PBEsol on r²SCAN geometries gives amorphous Ni50Ta50 with one Ta atom replaced by Mo (sample mean, one value per site) (remark: the same calculation in r2SCAN missed its lab check; a learned potential made the glass; only 2 sites gave a value; sites were chosen for an easy hop of the host's atom) a vacancy-mechanism activation energy referenced to Ta self-diffusion, ΔEm − Eb with Eb positive for attraction of 0.60 eV.
HSE06//r²SCAN+rVV10 gives the removal of one surface atom as H2O(g) on initially bare bixbyite In2O3(111) surface at hydrogen coverage of 4.5 atoms nm⁻² (1.78 nm² supercell) (remark: not checked against measurements; a rebuilt layer, which a real surface needn't reach; an upper bound; electrons probably enter the slab's conduction band, so it's sensitive to the cell and method; its electronic state is in doubt) a lowest removal energy found among the sites, with any ligands supplied by the surface of 1.23 eV.
r²SCAN+rVV10 gives wurtzite AlN with Mg on 16.7% of the cation sites and Zr on 16.7% of the cation sites ((0001) film at 0% biaxial strain, one quasi-random Al32Mg8Zr8N48 cell, single domain) (remark: this method missed its lab check) an out-of-plane d33,f of a substrate-clamped film of 10.17 pm/V.
r²SCAN gives S on C's site at the single Shockley stacking fault (4,2) on (0001) in SiC (space group P6_3mc) (6H polytype, Zhdanov notation read towards the Si face, charge state 0) (remark: the charge may not stay on the guest) a sulfur Bader net charge at the nearest site to the fault plane of -1.63 e, a dNN(S), site closest to fault plane of 2.193 Å, a Bader charge on S in the bulk-like region far from the fault of -1.65 e, a shortest interatomic distance to S at a site far from the fault of 2.198 Å and a relaxation volume far from the fault of 10.3 Å^3.
HSE predicts that a pair made of a Be-for-Al substitution and an Al vacancy defect in 2H-AlN (total spin moment of 2 μB in the +2 charge state and 1 μB in the +1 charge state) (remark: the same atoms are lower as another defect) has a configuration coordinate displacement ΔQ for the +2/+1 transition of 1.15 amu^½ Å and a largest shift in atomic position between the relaxed +2 and +1 charge states of 0.12 Å.
HSE06 on r²SCAN geometries predicts that a Ga atom (bonded to 4 O at 1.86 to 1.90 Å) in amorphous mixed oxide of indium, gallium and zinc in the atomic proportions 1:3:2 (sample 3, generated by quenching, no defect introduced) (remark: such values missed their lab check; a learned potential made the glass) has a ⁷¹Ga C_Q of 28.9 MHz.
r²SCAN predicts that wurtzite GaN with In on 16.7% of the cation sites ((0001) film at -3% biaxial strain, one quasi-random Ga40In8N48 cell) (remark: not checked against measurements) has a unit-cell edge length a of 3.147 Å and a c-axis lattice parameter of 5.357 Å.
PBE0-D3(BJ)//ωB97X-D3(BJ) gives the gas-phase dissociation Ti(NH2)3(NMe2) → Ti(NH2)3 + NMe2 (remark: not checked against measurements) a bond cleavage energy at 0 K of 3.07 eV.